[r2SCAN] amorphous indium-gallium oxide (1:5 In:Ga), O atom (bonded to 3 Ga; 1.59 Å from the defect) at interstitial H (charge +1; as a hydroxyl; nearest metals Ga at 2.3 Å, Ga at 2.5 Å, Ga at 2.6 Å, Ga at 3.0 Å and Ga at 3.2 Å) (remark: not checked against measurements; a learned potential made the glass; without the cell's charged background, about 0.2 eV higher per unit of positive charge; with the core hole its sign may differ): initial-state O 1s binding-energy shift (relative to its element's mean in the defect-free film) = -0.15 eV, initial-state O 1s binding-energy shift (relative to the same atom without the defect) = 0.51 eV